Relaxed structures from a DFT study of vanadium (V, which isn't a vacancy) on Al's site in In3AlAs4 (P-43m)

They can include metastable forms and reference structures, such as a clean host or a free molecule. Learned potentials proposed many of the starting structures, and made any amorphous part.

A periodic cell (Al5As24In18V, charge +2), relaxed in r2SCAN+rVV10:
48
Lattice="-5.9727 -5.9727 5.9727 -5.9727 5.9727 5.9727 -5.9727 0 -11.9455" pbc="T T T"
In -8.971 0.03 -8.938
As -10.51 -1.438 -7.4
As -7.401 1.437 -7.398
In -8.934 -2.976 -5.995
Al -5.98 0.001 -5.952
In -8.954 2.979 -5.94
As -10.57 -4.581 -4.589
As -13.311 4.601 -4.597
As -7.404 -1.439 -4.532
As -10.515 1.424 -4.545
As -4.548 1.441 -4.536
In -11.972 -2.964 -2.97
In -8.945 0.003 -2.982
In -3.015 -0.024 -3.001
In -11.895 2.977 -2.967
In -5.987 2.99 -2.991
As -10.497 -1.436 -1.439
As -4.551 -1.416 -1.412
As -13.377 1.43 -1.44
As -7.403 1.437 -1.429
As -10.519 4.565 -1.421
In -8.961 -3.001 -0.002
Al -11.926 0.003 -0.016
Al -5.996 0.001 0.014
In -8.959 2.982 -0.003
As -13.369 -1.414 1.41
As -7.422 -1.44 1.439
As -10.513 1.436 1.425
As -4.547 1.43 1.438
As -7.403 4.567 1.421
In -5.946 -2.965 2.968
In -14.908 -0.023 2.999
In -8.973 0.001 2.978
In -11.932 2.987 2.984
In -6.025 2.978 2.962
As -10.517 -1.436 4.53
As -13.372 1.442 4.532
As -7.402 1.424 4.54
As -7.351 -4.584 4.59
As -4.618 4.611 4.599
In -8.967 2.973 5.935
V -5.978 -5.962 5.977
In -8.987 -2.975 5.992
Al -11.941 0.002 5.952
Al -5.971 0.004 5.97
As -7.406 -1.433 7.394
As -10.519 1.432 7.401
In -8.944 0.026 8.932

A periodic cell (Al5As24In18V, atomic moments summing to 1.8 μB), relaxed in r2SCAN+rVV10:
48
Lattice="-5.9727 -5.9727 5.9727 -5.9727 5.9727 5.9727 -5.9727 0 -11.9455" pbc="T T T"
As -7.398 1.432 -7.411
In -8.954 -2.979 -5.973
Al -5.972 0.004 -5.977
In -8.959 2.982 -5.981
As -10.516 -4.537 -4.541
As -7.399 -1.424 -4.543
As -10.514 1.433 -4.542
As -4.545 1.436 -4.547
In -11.941 -2.974 -2.984
In -5.969 -2.981 -2.987
In -8.957 0.002 -2.989
In -2.993 0.004 -2.992
In -11.945 2.985 -2.983
As -10.513 -1.42 -1.425
As -4.543 -1.427 -1.428
As -13.381 1.43 -1.431
As -7.401 1.433 -1.433
As -10.514 4.548 -1.431
In -8.959 -2.986 -0.004
Al -11.95 0.006 0.002
Al -5.971 0.006 -0.002
V -0.007 0.007 0.005
In -8.96 2.986 -0.003
As -13.377 -1.429 1.426
As -7.406 -1.423 1.423
As -1.435 -1.434 1.431
As -10.516 1.433 1.431
As -4.539 1.432 1.429
As -7.407 4.546 1.428
In -11.948 -2.982 2.983
In -5.977 -2.974 2.981
In -14.926 0.004 2.987
In -8.96 0.001 2.984
In -2.992 -0.005 2.992
In -5.973 2.988 2.981
As -7.403 -4.537 4.538
As -10.521 -1.422 4.54
As -4.547 -1.428 4.548
As -13.373 1.436 4.542
As -7.404 1.433 4.539
As -4.549 4.548 4.547
In -8.966 -2.979 5.967
Al -11.949 0.003 5.975
Al -5.975 0.007 5.973
In -8.964 2.979 5.975
As -7.402 -1.428 7.398
As -10.523 1.43 7.411
In -8.957 -0.005 8.952

A periodic cell (Al5As24In18V, charge -2, atomic moments summing to 3 μB), relaxed in r2SCAN+rVV10:
48
Lattice="-5.9727 -5.9727 5.9727 -5.9727 5.9727 5.9727 -5.9727 0 -11.9455" pbc="T T T"
As -7.417 -1.408 -10.494
As -7.423 1.415 -7.434
Al -5.982 0.012 -6.013
In -8.962 3.012 -6.028
In -8.975 -3.027 -5.93
As -7.397 -1.41 -4.559
As -10.527 1.467 -4.555
As -4.573 1.46 -4.594
As -10.493 -4.587 -4.514
In -11.899 -3.02 -2.995
In -5.979 -2.961 -2.976
In -14.896 -0.079 -3.004
In -8.973 0.023 -3.017
In -3.009 0.045 -3.032
In -12.004 2.998 -2.98
As -10.526 -1.391 -1.429
As -4.53 -1.416 -1.44
As -13.386 1.404 -1.42
As -7.401 1.437 -1.449
As -10.51 4.538 -1.436
In -8.961 -2.935 0
Al -11.958 0.009 0.021
Al -5.964 0.011 -0.019
V -0.011 0.001 -0.004
In -8.963 2.984 -0.003
As -13.388 -1.42 1.44
As -7.394 -1.392 1.429
As -10.521 1.438 1.448
As -4.531 1.408 1.419
As -7.408 4.534 1.432
In -11.94 -2.962 2.977
In -6.012 -3.019 2.989
In -3.023 -0.077 3.002
In -14.907 0.048 3.024
In -8.944 0.026 3.012
In -5.915 3 2.981
As -7.429 -4.578 4.503
As -4.579 -1.471 4.576
As -10.525 -1.404 4.555
As -13.349 1.461 4.595
As -7.392 1.467 4.556
In -8.948 -3.021 5.922
Al -11.94 0.014 6.012
Al -5.975 -0.005 5.973
In -8.959 3.014 6.025
As -7.367 -1.474 7.369
As -10.493 1.415 7.43
As -10.505 -1.402 10.499

A periodic cell (Al5As24In18V, charge -4, atomic moments summing to 2.1 μB), relaxed in r2SCAN+rVV10:
48
Lattice="-5.9727 -5.9727 5.9727 -5.9727 5.9727 5.9727 -5.9727 0 -11.9455" pbc="T T T"
As -7.482 -1.47 -10.431
As -7.418 1.387 -7.464
As -10.551 -1.472 -7.341
In -8.929 3.022 -6.067
Al -5.988 0.022 -6.018
In -8.962 -3.039 -5.915
As -10.496 -4.683 -4.617
As -13.297 -1.505 -4.57
As -7.416 -1.37 -4.551
As -4.566 1.445 -4.61
As -10.53 1.497 -4.587
In -11.829 -3.101 -3.033
In -5.976 -2.938 -2.994
In -14.859 -0.115 -2.992
In -3.021 0.019 -3.02
In -9.002 0.064 -3.008
In -11.977 2.988 -2.962
As -10.544 -1.403 -1.44
As -4.553 -1.409 -1.402
As -16.482 -1.343 -1.391
As -13.364 1.391 -1.402
As -7.393 1.446 -1.448
As -10.501 4.556 -1.443
In -8.961 -2.917 -0.006
Al -11.954 -0.017 0.028
Al -5.971 0.031 0
V -0.136 -0.05 0.005
In -8.983 2.964 -0.007
As -13.376 -1.448 1.448
As -7.397 -1.368 1.42
As -4.545 1.455 1.411
As -7.418 4.524 1.428
As -10.54 1.42 1.451
In -11.903 -2.97 2.986
In -5.987 -2.982 2.963
In -3.066 -0.062 2.997
In -8.93 0.048 3.01
In -14.887 0.071 3.004
In -5.894 3.056 3.014
As -7.427 -4.551 4.464
As -10.522 -1.368 4.564
As -13.338 1.485 4.606
As -7.38 1.484 4.564
In -8.927 -2.985 5.903
Al -11.943 0.022 6.023
Al -5.982 -0.014 5.976
In -8.991 2.992 6.025
As -10.489 1.376 7.453

A periodic cell (Al5As24In18V, charge -4, atomic moments summing to 3.1 μB), relaxed in r2SCAN+rVV10 with forces of up to 0.14 eV/Å left:
48
Lattice="-5.9727 -5.9727 5.9727 -5.9727 5.9727 5.9727 -5.9727 0 -11.9455" pbc="T T T"
As -7.383 1.361 -7.492
As -10.555 -1.464 -7.349
In -8.923 2.99 -6.113
Al -11.942 -0.011 -5.951
Al -5.957 0.023 -6.038
In -8.963 -2.987 -5.898
As -10.48 -4.611 -4.564
As -13.323 -1.474 -4.556
As -4.549 1.442 -4.606
As -10.521 1.492 -4.575
As -7.384 -1.348 -4.55
In -11.848 -3.035 -3.021
In -6.004 -2.946 -2.974
In -14.905 -0.121 -2.957
In -2.977 0.045 -3.002
In -9.002 0.052 -3.01
In -12.018 2.998 -2.995
As -7.386 1.435 -1.451
As -10.543 -1.375 -1.411
As -4.523 -1.44 -1.428
As -13.394 1.407 -1.399
As -10.508 4.521 -1.448
In -8.961 -2.919 0.004
Al -11.993 -0.005 0.035
Al -5.956 0.013 -0.028
V -0.049 0.012 0.02
In -8.967 2.959 -0.008
As -13.393 -1.471 1.435
As -1.465 -1.447 1.413
As -7.411 -1.347 1.418
As -4.518 1.407 1.393
As -10.559 1.455 1.448
As -7.41 4.511 1.431
In -11.902 -2.977 2.979
In -6.027 -2.979 2.977
In -3.025 -0.118 2.968
In -14.901 0.04 3.005
In -8.948 0.088 3.005
In -5.887 2.996 2.989
As -7.409 -4.545 4.53
As -10.531 -1.356 4.55
As -13.354 1.471 4.612
As -7.381 1.472 4.569
In -8.945 -2.976 5.911
Al -11.953 0.019 6.024
In -8.999 2.947 6.052
As -10.525 1.366 7.477
As -10.556 -1.389 10.552

A periodic cell (Al5As24In18V, charge -3, atomic moments summing to 3.5 μB), relaxed in r2SCAN+rVV10:
48
Lattice="-5.9727 -5.9727 5.9727 -5.9727 5.9727 5.9727 -5.9727 0 -11.9455" pbc="T T T"
As -7.38 1.385 -7.463
As -10.526 4.546 -7.383
In -8.947 2.965 -6.068
V -11.946 -5.966 -5.971
Al -5.951 0.016 -6.017
In -8.976 -2.992 -5.913
As -13.35 -1.461 -4.562
As -7.375 -1.38 -4.551
As -10.526 1.461 -4.557
As -4.548 1.46 -4.584
As -10.507 -4.564 -4.544
In -11.875 -2.999 -3.003
In -5.981 -2.951 -2.967
In -14.927 -0.092 -2.965
In -8.973 0.035 -3.009
In -2.978 0.047 -2.997
In -12.034 2.979 -2.988
As -7.388 1.445 -1.451
As -10.512 4.521 -1.452
As -10.532 -1.364 -1.409
As -4.512 -1.436 -1.427
As -13.408 1.403 -1.395
In -8.962 -2.916 0.001
Al -11.977 0.014 0.034
Al -5.947 0.012 -0.036
In -8.962 2.982 -0.004
As -13.407 -1.438 1.424
As -7.39 -1.365 1.41
As -10.535 1.448 1.448
As -4.511 1.401 1.391
As -7.407 4.515 1.447
In -11.941 -2.953 2.966
In -6.043 -2.998 3.002
In -2.993 -0.095 2.961
In -8.949 0.036 3.004
In -14.932 0.05 2.992
In -5.885 2.974 2.985
As -7.407 -4.566 4.544
As -10.546 -1.378 4.549
As -4.571 -1.457 4.563
As -13.371 1.464 4.589
As -7.396 1.46 4.556
In -8.944 -2.992 5.906
Al -11.971 0.015 6.017
Al -5.976 -0.012 5.973
In -8.975 2.965 6.062
As -7.397 4.543 7.38
As -10.541 1.388 7.461

A periodic cell (Al5As24In18V, charge -1, atomic moments summing to 2.5 μB), relaxed in r2SCAN+rVV10 with forces of up to 0.12 eV/Å left:
48
Lattice="-5.9727 -5.9727 5.9727 -5.9727 5.9727 5.9727 -5.9727 0 -11.9455" pbc="T T T"
As -10.549 -1.444 -7.367
As -7.383 1.421 -7.428
Al -5.96 0.008 -5.985
In -8.932 2.985 -6.015
In -8.964 -2.999 -5.948
As -10.536 -4.568 -4.583
As -7.397 -1.411 -4.553
As -10.515 1.463 -4.552
As -4.541 1.445 -4.547
In -11.906 -3.002 -3.016
In -5.976 -2.966 -2.985
In -14.873 -0.018 -3.036
In -8.966 0.018 -3.001
In -2.98 0.041 -2.967
In -11.972 3.005 -2.984
As -16.402 -1.427 -1.5
As -10.518 -1.412 -1.434
As -4.545 -1.42 -1.429
As -13.374 1.431 -1.428
As -7.402 1.44 -1.437
As -10.502 4.553 -1.44
In -8.96 -2.964 -0.003
Al -11.949 0.009 0.003
Al -5.975 0.009 -0.001
In -8.961 2.993 -0.003
As -13.377 -1.423 1.429
As -7.403 -1.415 1.434
As -10.518 1.44 1.435
As -4.546 1.432 1.425
As -7.42 4.551 1.438
As -1.525 -1.434 1.503
In -11.942 -2.966 2.983
In -6.008 -3.003 3.012
In -14.94 0.041 2.964
In -8.953 0.018 2.998
In -3.048 -0.015 3.034
In -5.947 3.006 2.98
As -13.378 1.444 4.544
As -7.403 1.462 4.548
As -7.381 -4.568 4.577
As -10.523 -1.409 4.552
In -8.954 -3 5.941
Al -11.962 0.007 5.985
Al -5.974 0.015 5.973
In -8.989 2.982 6.007
V -5.978 5.832 5.976
As -7.37 -1.446 7.366
As -10.534 1.418 7.425

A periodic cell (Al5As24In18V, charge +1, atomic moments summing to 1 μB), relaxed in r2SCAN+rVV10:
48
Lattice="-5.9727 -5.9727 5.9727 -5.9727 5.9727 5.9727 -5.9727 0 -11.9455" pbc="T T T"
In -8.961 0.009 -8.953
As -10.51 -1.434 -7.401
As -7.397 1.433 -7.406
In -8.942 -2.981 -5.985
Al -5.973 0.005 -5.965
In -8.956 2.979 -5.962
As -10.557 -4.546 -4.569
As -13.329 4.545 -4.574
As -7.402 -1.428 -4.542
As -10.508 1.423 -4.543
As -4.543 1.441 -4.537
In -11.955 -2.965 -2.974
In -5.966 -2.978 -2.989
In -8.946 0.002 -2.98
In -3 -0.011 -2.992
In -11.917 2.976 -2.976
As -10.506 -1.424 -1.429
As -4.548 -1.422 -1.419
As -13.378 1.426 -1.436
As -7.4 1.44 -1.43
As -10.516 4.557 -1.428
In -8.96 -2.992 -0.003
Al -11.938 0.006 -0.005
Al -5.983 0.007 0.005
In -8.959 2.99 -0.003
As -13.372 -1.423 1.418
As -7.412 -1.428 1.426
As -10.517 1.44 1.426
As -4.543 1.431 1.435
As -7.405 4.557 1.426
In -11.952 -2.978 2.984
In -5.962 -2.965 2.971
In -14.922 -0.011 2.988
In -8.972 0.001 2.975
In -6.001 2.982 2.975
As -10.518 -1.426 4.538
As -13.376 1.44 4.532
As -7.409 1.423 4.538
As -7.362 -4.545 4.566
As -4.6 4.558 4.58
V -5.982 -5.962 5.979
In -8.978 -2.98 5.98
Al -11.949 0.003 5.963
Al -5.973 0.006 5.972
In -8.967 2.973 5.956
As -7.409 -1.431 7.4
As -10.524 1.428 7.407
In -8.958 0.007 8.95

A periodic cell (Al11As48In36V, atomic moments summing to 1.8 μB), relaxed in r2SCAN+rVV10:
96
Lattice="5.9727 11.9455 5.9727 5.9727 5.9727 -11.9455 -5.9727 11.9455 -5.9727" pbc="T T T"
As 1.429 19.349 -16.486
In 2.984 11.951 -14.932
As 1.427 16.49 -13.374
As 4.544 25.322 -13.372
Al 0.002 11.945 -11.943
In 2.985 14.932 -11.947
Al -0.001 17.918 -11.946
Al 5.973 17.914 -11.944
In 2.986 20.905 -11.943
As 4.544 10.517 -10.517
As 1.427 13.375 -10.517
As 7.4 13.374 -10.516
As -1.429 16.491 -10.517
As 4.544 16.489 -10.517
As 1.426 19.346 -10.517
As 7.397 19.349 -10.519
As 4.544 22.465 -10.516
As 7.398 25.321 -10.518
In 0.002 8.959 -8.958
In 5.975 8.963 -8.954
In 2.986 11.946 -8.96
In -0.003 14.932 -8.959
In 5.973 14.932 -8.958
In 2.985 17.918 -8.96
In 5.969 20.905 -8.958
In 2.984 23.89 -8.957
In 5.967 26.873 -8.954
As 4.543 7.401 -7.401
As 1.427 10.518 -7.4
As 7.401 10.521 -7.396
As -1.43 13.374 -7.401
As 4.543 13.374 -7.401
As 1.427 16.489 -7.402
As 7.4 16.489 -7.4
As 4.543 19.345 -7.401
As 10.514 19.349 -7.402
As 1.425 22.461 -7.399
As 7.399 22.466 -7.404
As 4.542 25.314 -7.395
In 2.985 2.986 -5.969
Al 0 5.972 -5.969
In 2.985 8.958 -5.974
Al -0.002 11.945 -5.973
Al 5.968 11.945 -5.971
In -2.983 14.935 -5.968
In 2.985 14.931 -5.973
In 8.953 14.926 -5.967
Al 0 17.917 -5.976
Al 5.973 17.917 -5.972
In 2.987 20.905 -5.974
In 8.955 20.908 -5.975
As 1.426 7.402 -4.543
As -1.429 10.518 -4.545
As 4.542 10.516 -4.545
As 1.426 13.374 -4.544
As 7.393 13.37 -4.54
As -1.425 16.495 -4.543
As 4.544 16.489 -4.546
As 10.514 16.487 -4.542
As 1.43 19.342 -4.55
As 7.401 19.345 -4.544
As 4.549 22.46 -4.546
In -0.004 2.991 -2.989
In 2.985 5.973 -2.986
In -0.003 8.96 -2.986
In 5.971 8.959 -2.987
In -2.983 11.95 -2.982
In 2.984 11.945 -2.986
In 0.001 14.933 -2.986
In 5.969 14.933 -2.984
In 2.987 17.918 -2.988
In 8.954 17.913 -2.982
In 0.004 20.9 -2.991
In 2.989 23.886 -2.989
As 1.428 4.544 -1.427
As -1.428 7.401 -1.426
As 4.543 7.401 -1.428
As 1.427 10.516 -1.427
As -1.425 13.376 -1.423
As 4.542 13.372 -1.428
As 1.429 16.492 -1.428
As 7.397 16.488 -1.422
As 4.549 19.342 -1.429
As 1.429 22.459 -1.43
V 0 -0.001 0.001
Al 0 5.971 0.001
In 2.986 8.959 0.002
Al 5.972 11.944 0.002
In 2.986 14.931 -0.001
Al -0.001 17.918 0
In 2.99 20.9 -0.004
As 4.544 10.517 1.429
As 7.4 13.372 1.431
As 4.54 16.494 1.427
In 2.986 5.976 2.988
In 2.982 11.949 2.984

A periodic cell (Al11As48In36V, charge +1, atomic moments summing to 1.1 μB), relaxed in r2SCAN+rVV10:
96
Lattice="5.9727 11.9455 5.9727 5.9727 5.9727 -11.9455 -5.9727 11.9455 -5.9727" pbc="T T T"
In 2.988 11.95 -14.925
In 0.011 14.92 -14.917
In 2.988 17.91 -14.927
As 4.544 13.375 -13.369
As 1.424 16.495 -13.371
As 4.541 19.352 -13.375
As 4.546 25.318 -13.369
In 2.972 8.969 -11.932
Al -0.001 11.947 -11.937
Al 5.973 11.948 -11.943
In -2.984 14.93 -11.941
In 2.989 14.934 -11.943
Al 0 17.917 -11.936
Al 5.97 17.91 -11.945
In 2.983 20.903 -11.94
As 4.545 10.518 -10.518
As 1.428 13.376 -10.516
As -1.431 16.489 -10.515
As 4.54 16.494 -10.514
As 1.426 19.346 -10.514
As 7.4 19.353 -10.514
As 4.544 22.461 -10.516
In 2.984 5.979 -8.955
In 0.002 8.96 -8.95
In -2.983 11.951 -8.961
In 2.984 11.951 -8.953
In 0 14.935 -8.958
In 5.97 14.934 -8.964
In 2.98 17.919 -8.955
In 5.964 20.903 -8.955
In 2.982 23.884 -8.961
In 5.961 8.968 -8.944
As 4.545 7.394 -7.398
As 1.429 10.518 -7.398
As 7.408 10.519 -7.401
As -1.428 13.369 -7.4
As 4.546 13.377 -7.402
As 1.424 16.491 -7.396
As 7.398 16.495 -7.4
As 4.541 19.345 -7.398
As 10.548 19.34 -7.361
As 1.425 22.46 -7.401
As 7.395 22.464 -7.402
As 4.538 25.313 -7.401
Al 0.007 5.972 -5.972
In -2.973 8.946 -5.961
In 2.986 8.961 -5.97
Al 0.004 11.945 -5.97
Al 5.969 11.944 -5.977
In -2.974 14.942 -5.981
In 2.983 14.931 -5.974
In 8.945 14.921 -5.982
Al -0.006 17.919 -5.973
Al 5.966 17.916 -5.972
In 2.981 20.902 -5.977
As -4.578 13.368 -4.58
As 10.549 16.492 -4.579
As 1.426 7.402 -4.542
As -1.426 10.52 -4.544
As 4.546 10.517 -4.547
As 1.428 13.375 -4.546
As 7.398 13.369 -4.542
As -1.429 16.493 -4.538
As 4.542 16.488 -4.548
As 1.429 19.345 -4.543
As 7.397 19.342 -4.542
As 4.539 22.453 -4.54
In 0.01 2.995 -2.998
In 2.987 5.977 -2.987
In 0 8.96 -2.979
In 5.969 8.958 -2.987
In 2.986 11.946 -2.992
In 0.003 14.931 -2.988
In 5.966 14.929 -2.992
In 2.985 17.912 -2.988
In -0.014 20.895 -2.998
As 1.424 4.544 -1.424
As 4.54 7.404 -1.425
As 1.429 10.521 -1.429
As 4.543 13.373 -1.432
As 1.428 16.488 -1.428
As 7.404 16.48 -1.433
As 4.544 19.339 -1.43
As 1.397 22.464 -1.39
In 2.982 8.962 -0.001
Al 5.971 11.944 -0.008
In 2.987 14.929 -0.006
Al 0 17.909 0.001
As 1.426 7.405 1.427
As 4.546 10.524 1.428
As 7.397 13.365 1.429
As 4.538 16.491 1.427
As 1.425 19.343 1.426
In 2.982 5.979 2.982
In 2.98 11.938 2.98
V 5.972 11.943 5.973

A periodic cell (Al11As48In36V, charge +2), relaxed in r2SCAN+rVV10:
96
Lattice="5.9727 11.9455 5.9727 5.9727 5.9727 -11.9455 -5.9727 11.9455 -5.9727" pbc="T T T"
As 1.368 19.291 -16.548
In 0.027 14.92 -14.912
In 3.005 17.897 -14.911
As 4.545 13.383 -13.371
As 1.422 16.501 -13.365
As 4.543 19.361 -13.373
As 4.55 25.32 -13.365
V 5.969 5.977 -11.945
In 2.967 8.984 -11.915
Al 0.001 11.955 -11.938
Al 5.974 11.963 -11.942
In 2.994 14.936 -11.936
Al 0.002 17.925 -11.928
Al 5.971 17.913 -11.945
In 2.984 20.902 -11.935
Al 5.971 23.874 -11.946
As 4.551 10.528 -10.521
As 1.425 13.383 -10.514
As 7.4 13.386 -10.515
As -1.429 16.498 -10.51
As 4.54 16.503 -10.51
As 1.426 19.352 -10.51
As 7.399 19.364 -10.516
As 4.541 22.463 -10.516
As 7.392 25.315 -10.523
In 0.006 8.973 -8.951
In -2.968 11.981 -8.975
In 2.985 11.962 -8.952
In 8.951 11.958 -8.965
In 0.004 14.949 -8.955
In 5.966 14.936 -8.966
In 2.976 17.922 -8.953
In 8.935 17.897 -8.981
In 5.957 20.904 -8.957
In 2.981 23.884 -8.963
In 2.968 6.008 -8.938
In 5.948 8.982 -8.94
As 4.552 7.402 -7.394
As 1.433 10.525 -7.4
As 7.415 10.516 -7.404
As -1.424 13.374 -7.391
As 4.548 13.384 -7.401
As 1.423 16.5 -7.388
As 7.395 16.503 -7.395
As 4.535 19.349 -7.4
As 1.423 22.464 -7.405
As 7.397 22.463 -7.41
As 4.532 25.323 -7.406
As 10.573 19.292 -7.341
In 2.992 3.001 -5.965
Al 0.005 5.983 -5.97
In 2.989 8.977 -5.966
Al 0.015 11.952 -5.969
Al 5.975 11.95 -5.984
In 2.982 14.934 -5.975
In 8.943 14.923 -6
In -2.97 14.955 -5.995
Al -0.013 17.923 -5.969
Al 5.953 17.921 -5.974
In 2.975 20.905 -5.984
In -2.97 8.947 -5.943
As 10.572 16.553 -4.596
As 7.393 19.344 -4.552
As 1.429 7.41 -4.545
As -1.423 10.529 -4.549
As 4.556 10.527 -4.548
As 1.433 13.379 -4.544
As 7.407 13.381 -4.541
As -1.434 16.49 -4.528
As 4.538 16.492 -4.548
As 1.428 19.354 -4.536
As 4.535 22.455 -4.545
In 0.027 3.011 -3.003
In -2.98 5.984 -2.978
In 2.991 5.989 -2.986
In 0.006 8.963 -2.977
In 5.968 8.962 -2.989
In 2.99 11.949 -2.996
In 0.008 14.93 -2.988
In 5.959 14.933 -2.996
In 2.981 17.912 -2.99
In -0.031 20.896 -3.001
As 1.422 4.555 -1.42
As 4.542 7.412 -1.422
As 1.432 10.53 -1.431
As 4.543 13.376 -1.435
As 1.427 16.49 -1.429
As 7.397 16.482 -1.435
As 4.537 19.351 -1.438
As 1.373 22.527 -1.37
In 2.976 8.962 -0.006
Al 5.969 11.948 -0.018
In 2.986 14.93 -0.014
As 4.547 10.531 1.423
As 7.391 13.371 1.422
As 4.533 16.49 1.426

A periodic cell (Al5As24In18V, charge +2), relaxed in HSE06:
48
Lattice="-5.9727 -5.9727 5.9727 -5.9727 5.9727 5.9727 -5.9727 0 -11.9455" pbc="T T T"
In -8.97 0.038 -8.941
As -10.507 -1.435 -7.405
As -7.405 1.442 -7.398
In -8.936 -2.975 -6.002
Al -5.981 0.003 -5.951
In -8.954 2.982 -5.932
As -10.574 -4.59 -4.594
As -13.309 4.604 -4.601
As -7.409 -1.442 -4.533
As -10.513 1.424 -4.544
As -4.542 1.44 -4.533
In -11.978 -2.966 -2.972
In -8.947 -0.001 -2.981
In -3.015 -0.033 -3
In -11.887 2.981 -2.971
In -5.983 2.986 -2.988
As -10.499 -1.442 -1.443
As -4.555 -1.419 -1.415
As -13.376 1.436 -1.445
As -7.405 1.437 -1.431
As -10.517 4.565 -1.421
In -8.96 -3.001 -0.002
Al -11.926 0.004 -0.017
Al -5.996 0.003 0.015
In -8.959 2.983 -0.003
As -13.365 -1.418 1.413
As -7.42 -1.444 1.441
As -10.511 1.435 1.426
As -4.548 1.438 1.442
As -7.404 4.565 1.42
In -5.942 -2.967 2.97
In -14.908 -0.033 2.997
In -8.972 -0.003 2.978
In -11.936 2.984 2.982
In -6.031 2.983 2.967
As -10.512 -1.44 4.532
As -13.377 1.44 4.528
As -7.404 1.424 4.539
As -7.345 -4.593 4.595
As -4.62 4.615 4.606
In -8.966 2.978 5.927
V -5.979 -5.963 5.978
In -8.984 -2.975 5.999
Al -11.94 0.004 5.951
Al -5.972 0.004 5.97
As -7.411 -1.431 7.401
As -10.516 1.438 7.401
In -8.946 0.036 8.936

A periodic cell (Al5As24In18V, charge +1, net moment 1 μB), relaxed in HSE06:
48
Lattice="-5.9727 -5.9727 5.9727 -5.9727 5.9727 5.9727 -5.9727 0 -11.9455" pbc="T T T"
In -8.961 0.009 -8.953
As -10.51 -1.434 -7.401
As -7.397 1.433 -7.406
In -8.942 -2.981 -5.985
Al -5.973 0.005 -5.965
In -8.956 2.979 -5.962
As -10.557 -4.546 -4.569
As -13.329 4.545 -4.574
As -7.402 -1.428 -4.542
As -10.508 1.423 -4.543
As -4.543 1.441 -4.537
In -11.955 -2.965 -2.974
In -5.966 -2.978 -2.989
In -8.946 0.002 -2.98
In -3 -0.011 -2.992
In -11.917 2.976 -2.976
As -10.506 -1.424 -1.429
As -4.548 -1.422 -1.419
As -13.378 1.426 -1.436
As -7.4 1.44 -1.43
As -10.516 4.557 -1.428
In -8.96 -2.992 -0.003
Al -11.938 0.006 -0.005
Al -5.983 0.007 0.005
In -8.959 2.99 -0.003
As -13.372 -1.423 1.418
As -7.412 -1.428 1.426
As -10.517 1.44 1.426
As -4.543 1.431 1.435
As -7.405 4.557 1.426
In -11.952 -2.978 2.984
In -5.962 -2.965 2.971
In -14.922 -0.011 2.988
In -8.972 0.001 2.975
In -6.001 2.982 2.975
As -10.518 -1.426 4.538
As -13.376 1.44 4.532
As -7.409 1.423 4.538
As -7.362 -4.545 4.566
As -4.6 4.558 4.58
V -5.982 -5.962 5.979
In -8.978 -2.98 5.98
Al -11.949 0.003 5.963
Al -5.973 0.006 5.972
In -8.967 2.973 5.956
As -7.409 -1.431 7.4
As -10.524 1.428 7.407
In -8.958 0.007 8.95

A periodic cell (Al5As24In18V, net moment 2 μB), relaxed in HSE06:
48
Lattice="-5.9727 -5.9727 5.9727 -5.9727 5.9727 5.9727 -5.9727 0 -11.9455" pbc="T T T"
As -7.399 1.432 -7.414
In -8.952 -2.978 -5.972
Al -5.97 0.005 -5.979
In -8.956 2.979 -5.981
As -10.505 -4.528 -4.53
As -7.398 -1.423 -4.544
As -10.512 1.435 -4.54
As -4.544 1.438 -4.547
In -11.941 -2.972 -2.983
In -5.971 -2.981 -2.988
In -8.959 0 -2.989
In -2.995 0.005 -2.995
In -11.946 2.983 -2.981
As -10.513 -1.42 -1.425
As -4.54 -1.43 -1.432
As -13.382 1.431 -1.43
As -7.403 1.436 -1.438
As -10.511 4.545 -1.434
In -8.959 -2.985 -0.003
Al -11.949 0.006 0.006
Al -5.971 0.007 -0.006
In -8.96 2.986 -0.004
As -13.379 -1.432 1.43
As -7.406 -1.422 1.422
As -1.445 -1.443 1.44
As -10.514 1.436 1.434
As -4.539 1.432 1.428
As -7.409 4.542 1.431
In -11.946 -2.981 2.984
In -5.977 -2.973 2.979
In -14.924 0.004 2.99
In -8.96 0 2.985
In -2.995 -0.005 2.993
In -5.972 2.985 2.98
As -7.414 -4.528 4.527
As -10.521 -1.422 4.542
As -4.546 -1.43 4.547
As -13.375 1.438 4.542
As -7.406 1.434 4.537
As -4.537 4.537 4.537
V -5.979 -5.965 5.978
In -8.968 -2.978 5.967
Al -11.951 0.004 5.978
Al -5.975 0.007 5.973
In -8.966 2.977 5.975
As -7.403 -1.43 7.399
As -10.521 1.43 7.413
In -8.954 -0.005 8.952

A periodic cell (Al5As24In18V, charge -1, net moment 3 μB), relaxed in HSE06:
48
Lattice="-5.9727 -5.9727 5.9727 -5.9727 5.9727 5.9727 -5.9727 0 -11.9455" pbc="T T T"
As -7.384 1.421 -7.426
Al -5.96 0.004 -5.988
In -8.931 2.983 -6.016
In -8.964 -2.997 -5.949
As -10.518 -4.548 -4.56
As -7.399 -1.412 -4.552
As -4.546 1.447 -4.551
As -10.516 1.468 -4.548
In -11.907 -2.997 -3.009
In -5.977 -2.966 -2.986
In -14.872 -0.012 -3.041
In -8.968 0.018 -3.002
In -2.983 0.046 -2.976
In -11.979 2.997 -2.974
As -16.383 -1.446 -1.523
As -10.517 -1.412 -1.433
As -4.537 -1.423 -1.437
As -13.377 1.424 -1.421
As -7.403 1.441 -1.441
As -10.5 4.548 -1.444
In -8.96 -2.966 -0.003
Al -11.949 0.005 0.011
Al -5.972 0.005 -0.01
In -8.961 2.992 -0.003
As -13.383 -1.425 1.436
As -7.403 -1.414 1.431
As -10.515 1.441 1.439
As -4.541 1.426 1.417
As -7.422 4.545 1.442
As -1.541 -1.451 1.525
In -11.942 -2.967 2.983
In -6.008 -2.996 3.005
In -14.937 0.045 2.973
In -8.951 0.017 2.999
In -3.049 -0.011 3.039
In -5.939 2.998 2.971
As -13.374 1.447 4.548
As -7.404 1.469 4.545
As -7.398 -4.549 4.555
As -10.521 -1.41 4.55
As -4.577 -1.442 4.579
In -8.954 -2.997 5.94
Al -11.963 0.003 5.988
Al -5.976 0.02 5.973
In -8.991 2.982 6.011
V -5.976 5.83 5.975
As -7.371 -1.445 7.367
As -10.537 1.418 7.423
